DFT results

tetragonal PrOCl (001) covered by Heusler Co2MnGe (100); r2SCAN+rVV10 (remark: this method failed a lab check: work of separation); work of separation W_sep 0.841 J m⁻²
cubic Xe (100) covered by hexagonal GaS (0001); r2SCAN+rVV10; work of separation W_sep 0.134 J m⁻²; minimum distance across the interface d_min 3.98 Å; potential step due to the interface dipole 0.0684 eV
a-ZrO2/CaHf interface; r²SCAN (remark: a learned potential made the glass; this method failed a lab check: effective work function on HfO₂); effective work function of the metal on the dielectric 3.53 eV
Ag (001) on top of SrO (001) (rock salt type); r2SCAN+rVV10 (remark: this method failed a lab check: a work of adhesion's change between two substrates); work of separation W_sep 0.720 J m⁻²; work of adhesion Wad (at most 2γ_metal) 0.716 J m⁻²; angle of contact 117 degrees
cubic CoO (100) covered by rhombohedral Ni3Se2 (10-11); r2SCAN+rVV10 (remark: this method failed a lab check: work of separation); work of separation W_sep 0.867 J m⁻²
a-HfO2/Ru interface; r²SCAN (remark: a learned potential made the glass; this method failed a lab check: effective work function on HfO₂); effective work function of the metal on the dielectric 4.47 eV
a-HfO2/Ta3V interface; r2SCAN with HSE06 band edges (remark: a learned potential made the glass; doubtful); EF − Ev at the interface 4.26 eV
rhombohedral LiCoO2 (0001) covered by cubic LaRh2 (111); r2SCAN+rVV10 with HSE06 band edges (remark: this method failed a lab check: a barrier's change between two metals on one substrate); Ec − EF at the interface 1.15 eV; EF − Ev at the interface 3.11 eV